Simulation summary

Formula & Symmetry & Case & Method & Remark & Result \\
\hline
low-density amorphous InGaZnO$_4$ (5.53 g/cm³) & - & Zn atom (bonded to 4 O at 1.90 to 2.04 Å), quenched sample no. 1, free of defects & HSE06 on r²SCAN geometries & such values missed their lab check; a learned potential made the glass & ⁶⁷Zn NQCC (C_Q) -21.0 MHz \\
gas-phase dissociative ionization e⁻ + TiCl3(OPh) → TiCl3 + OPh⁺ + 2 e⁻ & - & - & r²SCAN-D4//ωB97X-D3(BJ) & not checked against measurements & thermodynamic energy threshold E$_{thr}$ at 0 K 12.19 eV \\
Si$_{0.5}$Ge$_{0.5}$(100)-(2×1), with one Cl on each dimer atom & - & etch step (*Ge)2GeCl2 + HCl(g) → (*Ge)GeCl3 + *GeH (HCl breaking the Ge-Ge back bond; once the site has reacted with 1 Cl2), at a site where one Ge atom starts bonded to Cl at 2.14, Cl at 2.25, Ge at 2.43, Ge at 2.53 Å, 1.22 nm² cell & HSE06-D3(BJ)//r²SCAN+rVV10 & not checked against measurements; includes the strain of a crowded layer; one random arrangement of the alloy & pre-reaction adsorption energy, negative for a bound state -0.29 eV; energy of the product relative to the separated reactants -0.66 eV \\
GaMe3 adsorbed on bare NiAl(110) & - & coverage 1.08 per nm², reacted: split into GaC2H6 (on Ni) and CH3 (on Al and Ni), 1 Ga-C bond opened & r²SCAN+rVV10 & - & Σq_Bader over the original adsorbate atoms -0.63 e; work function change upon adsorption -0.53 eV \\
vacancy-compensated Sc-doped Pca2₁ Hf$_{0.5}$Zr$_{0.5}$O$_2$, Sc on 18.8% of cation sites and vacancies on 4.69% of O sites & - & stress-free, Hf$_{13}$Zr$_{13}$Sc$_6$O$_{61}$ SQS supercell, one configuration & r2SCAN & the polar phase is strongly distorted; a more distorted form of the stress-free polar phase is lower; linear only in small fields & mean static k value at fixed strain 30.5; long-axis (a) static dielectric constant, strain-clamped 23.4; constant-strain static dielectric constant, b-axis component 27.4; static k value along the polar c axis at fixed strain 40.8 \\
decomposition of surface-bound CH$_3$O to surface-bound CH$_3$ and oxygen adatom on Mo(321) & - & - & optB88-vdW//rev-vdW-DF2 & not checked against measurements & ΔE$_{rxn}$ (species adsorbed separately) -1.31 eV \\
Si$_{28}$B$_6$P$_4$O$_{75}$ model of BPSG with three B and two P for every 14 Si & - & reaction Si-O + NH3 → Si-NH2 + H-O of one molecule with one Si-O bond, at one 1.63 Å bond picked for a low transition state, with the attacked Si bonded to 4 O, and the leaving O to 1 P and 1 Si at an angle of 151° to the bond, with the molecule beside it, before it reacts & r²SCAN+rVV10 & the glass is a bond-switching model & Bader atomic charge Q of the attacked silicon centre 3.26 e; Bader charge on the leaving O atom -1.58 e; Bader effective charge of the N atom originating from the molecule -1.40 e; net Bader charge on the transferring H 0.51 e \\
a shorted capacitor of polar (Pca21) Hf0.5Zr0.5O2 (001) between Ti-ended TiN(111) electrodes & - & 8 cation planes thick, ordered alloy, rock-salt TiN strained to fit the film, abrupt single-domain model, polarization counted from cubic fluorite, polarized from bottom to top, with one O vacancy between cation planes 5 and 6 from the bottom, on a site that is fourfold in the bulk, one per 79 Å², neutral cell & r²SCAN+rVV10 & not checked against measurements; the film became distorted at an interface & distance from the vacancy to the nearest Zr atom after relaxation 2.13 Å; distance from the vacancy to the nearest O atom after relaxation 2.41 Å; distance from the vacancy to the nearest Hf atom after relaxation 2.21 Å \\
formation of SiHN(C(CH$_3$)(NCH(CH$_3$)$_2$))(CH(CH$_3$)$_2$)* and H* from SiH$_2$N(C(CH$_3$)(NCH(CH$_3$)$_2$))(CH(CH$_3$)$_2$)* on the (111) surface of copper & - & - & rev-vdW-DF2 & this method missed its lab check & reaction barrier measured from the adsorbed reactant 0.50 eV \\
KCu4S3 & P4/mmm & r2SCAN structure & HSE06 & - & ballistic conductance per unit area across the (001) plane 0.0952 ×10¹⁵ S/m²; ballistic conductance per unit area across the (100) plane 0.304 ×10¹⁵ S/m²; ballistic conductance per unit area across the (110) plane 0.284 ×10¹⁵ S/m²; ballistic conductance per unit area across the (101) plane 0.290 ×10¹⁵ S/m²; ballistic conductance per unit area across the (111) plane 0.277 ×10¹⁵ S/m² \\
free-standing (0001) film of 4 cation layers cut from layered hexagonal (P63/mmc) GaN & - & indices in the a, b, c = 3.3, 3.3, 4.7 Å setting, adsorbate-free & r²SCAN+rVV10 & not checked against measurements & surface energy per unit area (mean of both faces) 0.64 J m⁻²; total energy minus that of bulk wurtzite (B4, P63mc) 680.3 meV per cation; energy of the crystal that it was cut from relative to the bulk wurtzite (P63mc) phase 491.3 meV per cation; absolute electrostatic potential energy difference between the vacuum regions on either side of the slab 0.03 eV \\
O-Al2 dangling bond near the amorphous-Al$_2$O$_3$/monolayer-MoS$_2$ heterointerface & - & in the amorphous Al$_2$O$_3$, 1.2 Å away from interface 1 & HISS & one site in one model; a metastable level in HSE06; the defect moves or rebonds away from this site; includes a wider rearrangement of the stack; not converged with the cell's size; its depth differs with its charge; the same calculation in HSE06 missed its lab check & E$_t$ − E$_V$ (+1/0, ML MoS$_2$) 1.33 eV \\
model native oxide of W: a-WO$_3$, 4.1 OH nm⁻² & - & reaction O-H* + HfCl4 → O-HfCl3* + HCl at a full inhibitor layer of acetic acid (bound by AcOH + OH* → C2H3O2* + H2O; 3.4 per nm²), less one molecule per cell,, cell footprint 1.46 nm² & r²SCAN+rVV10 & not checked against measurements; one patch of a glass that a learned potential made; other bonds change too & reaction energy from the separated reactants to the separated products -0.38 eV \\
tetragonal (P4mm) BaTiO$_3$(001) sandwiched between RuO$_2$-terminated SrRuO$_3$(001) electrodes under short-circuit conditions & - & 17 cation planes thick, ending in BaO, cubic perovskite SrRuO3 strained to fit the film, abrupt single-domain model, with Sr in place of all the outermost cations at its top interface, polarized away from the top interface & r²SCAN+rVV10 & the same calculation in HSE06 missed its lab check; sensitive to spin & Schottky barrier for electrons Φ$_{Bn}$ (P away from the contact) 1.13 eV; n-type Schottky barrier with polarisation pointing towards the interface 0.34 eV; hole SBH at the interface on the tail side of the polarization vector 1.07 eV; hole barrier Φ$_h$ at the interface with positive bound polarization charge 1.86 eV \\
non-crystalline Al$_2$O$_3$ carrying 7.2 OH per nm² of surface & - & C atom (bonded to 3 H and C; one of 2 alike) of intact adsorbed AlMe2(OiPr), coverage 0.90 × 10¹⁴ cm⁻² & r²SCAN ΔSCF on r²SCAN+rVV10 geometries & not checked against measurements; one small patch, and a learned potential made the glass; the surface is metastable, as it has a lower form; a bond of the surface opens & chemical shift of the C 1s binding energy against C with 3 H and one C as neighbours in the free AlMe2(OiPr) molecule -0.42 eV; initial-state part of the C 1s shift (relative to C bonded to 3 H and C in gaseous AlMe2(OiPr)) 0.45 eV; final-state (screening) part of the C 1s shift (relative to C bonded to 3 H and C in gaseous AlMe2(OiPr)) -0.87 eV \\
(101) surface of α-cristobalite SiO$_2$ with a single-silanol density of 4.9 nm⁻² & - & O atom (in C3H9OSi; bonded to C and Si; accepting an H bond from O) of the adsorbed product of the step O-SiMe3* + H2O2 → O-SiMe2(OMe)* + H2O (earlier: SiMe3(NMe2) binds at O-H and loses NMe2 as HNMe2), coverage 0.61 × 10¹⁴ cm⁻² & HSE06 ΔSCF on r²SCAN+rVV10 geometries & its lab check passed, but had no case like this; the product may have lower forms & O 1s XPS binding energy referred to the vacuum level of the surface before adsorption and calibrated to a single measured peak 538.17 eV; O 1s binding energy shift relative to the substrate peak 0.22 eV \\
CHCHC(CHC)CHC on the (111) surface of nickel & - & - & r²SCAN+rVV10//rev-vdW-DF2 & the same calculation in rev-vdW-DF2 missed its lab check & formation energy relative to CH$_4$(g) and H$_2$(g) 9.00 eV \\
reaction 2 Ru(C6H6)(chd)(g) + 3 SiH3N(CH3)2(g) → Ru2Si3(s) + 2 C6H6(g) + 3 CH3NCH2(g) + 6 C2H2(g) + 8 H2(g) & - & chd: 1,3-cyclohexadiene & rev-vdW-DF2 & this method missed its lab check, putting depositions too far uphill & electronic energy change of the reaction, ΔE 13.07 eV; ΔG at 200 °C with each gas at 1 bar 1.91 eV; ΔG at 300 °C with each gas at 1 bar -0.07 eV; ΔG at 400 °C with each gas at 1 bar -2.07 eV \\
V_O–H complex near the a-Al$_2$O$_3$/a-In$_3$GaZn$_2$O$_8$ interface & - & in the amorphous Al$_2$O$_3$, 0.4 Å away from interface 2 & HSE06 & one site in one model; a nearby site is lower; a lower state of another sort isn't counted; includes a wider rearrangement of the stack; a lower structure may be missing; the passivant doesn't stay bonded at the defect; its depth differs with its charge; not checked against measurements & passivation reaction energy at the midgap Fermi level of amorphous In$_3$GaZn$_2$O$_8$, chemical potential set by H$_2$ molecules (negative if exothermic) -1.11 eV \\
Cl at the Cu(111)/N-terminated wurtzite AlN(000$\bar{1}$) coincidence interface & - & one solute atom per 0.72 nm², with AlN strained -2.2% and -2.2% to fit a 13:9 surface-cell match at 13.9° rotation & r2SCAN & this method missed its lab check; an idealized interface, with no sites tried inside the AlN; the fracture surfaces are metastable; the conductor would break within itself first; includes a transfer of charge that parted faces wouldn't have & change in Griffith work of interfacial separation per solute atom (Rice-Wang, negative if embrittling), solute on the AlN fracture surface -1.55 eV; ΔW$_{sep}$/A, solute on the AlN fracture surface -0.35 J m⁻² \\
conversion of hexafluoroacetylacetonate and NH$_3$ to hexafluoroacetylacetone (enol) and NH$_2$ on rhodium (111) (all species adsorbed) & - & Hhfac: hexafluoroacetylacetone (enol), hfac: hexafluoroacetylacetonate & optB88-vdW//rev-vdW-DF2 & the same calculation in rev-vdW-DF2 missed its lab check; a lower minimum lies just before the saddle & energy barrier measured from the isolated adsorbed reactants 0.83 eV \\
AlCl3 on amorphous HfO2 bearing 6.7 nm⁻² F & - & molecularly adsorbed at 0.84 per nm² & r²SCAN+rVV10 & not checked against measurements; one small patch, and a learned potential made the glass; the surface is metastable, as it has a lower form & E(adsorbate/surface) − E(surface) − ½E(Al$_2$Cl$_6$) -1.63 eV \\
the reaction SiHCl3* → SiCl3* + H* on Co/Si-terminated CoSi(100) precovered with 7.7 O per nm² & - & 1.17 nm² cell & optB88-vdW//rev-vdW-DF2 & the same calculation in rev-vdW-DF2 missed its lab check on clean surfaces' barriers; the layer has a lower arrangement that the search missed; the surface itself rearranges; counts from the reactant's rearranged layer; the barrier may be too low, as DFT didn't follow the whole path; it binds differently on the clean surface; the clean surface's value is doubtful & TS energy shift, covered minus clean surface, gas-referenced 0.47 eV \\
gas-phase reaction SiH3(SMe) → SiH2 + MeSH & - & - & transition-state theory on PBE0-D3(BJ) & not checked against measurements; the saddle lies below the separated products & log10 of the high-pressure-limit rate constant in s⁻¹ at 200 °C -14.3; log10 of the high-pressure-limit rate constant in s⁻¹ at 300 °C -8.8; log10 of the high-pressure-limit rate constant in s⁻¹ at 400 °C -4.9 \\